Calculated properties

wurtzite CdO, Cmc2₁ starting structure by TPSS -> energy relative to the wurtzite structure 0.000 meV/atom